Calculated properties

Compound  Symmetry  Case  Functional  Result
F2 I1 K1 O2  Pca21, orthorhombic  (100) facet, slab thickness = 4.1 Å  PBEsol  surface energy γ 0.17 J m⁻²
intermetallic Ni3AgAl4  P4/mmm, tetragonal  (110) facet, slab thickness = 6.1 Å  HSE06  WF 4.82 eV